Calculated properties

Within DFT-r2SCAN, the F_i–C_Si complex in 4H-silicon carbide (P6_3mc) (on the hexagonal site of Si, net spin 1 μB at charge 0 and 0 μB at charge -1, in a metastable form at charge -1) (remark: one charge is never the lowest (negative U); the pair isn't bound at some charges; such energies were too low in their lab check) is found to have a vertical photoionisation energy for electron release from charge state -1 of 1.06 eV and a vertical emission energy for radiative capture of a hole by the defect in charge state -1 of 1.54 eV.
Bi on Y's site in cubic Y2O3 (Ia-3) (on the Y site with 6 O neighbours at a mean 2.28 Å, net spin 0 μB at charge -2 and 1 μB at charge -3, in a metastable form at charge -3) was studied in DFT-r2SCAN (remark: one charge is never the lowest (negative U); one charge would lose its carrier to a band; such energies were too low in their lab check), where its vertical photoionisation energy for electron release from charge state -3 equals 1.23 eV.